Calculated properties

At the BEEF-vdW level, neutral V_Se (site 2 of 6) in a sheet of SnPt3S2Se6 (36-atom supercell, referenced to the pure elements) (remark: doubtful: it includes the strain energy of another functional's geometry) shows a formation energy of 1.51 eV.
At the r2SCAN level, MgMoF6 (space group R-3) (remark: doubtful: it relaxed to a cell whose proportions differ from the given one's by over 8%) shows a density of states within about 0.4 eV of the Fermi level of 0.229 states/eV per atom, a spin polarisation near the Fermi level of 100 % and a largest spin moment on one atom of 1.286 μB.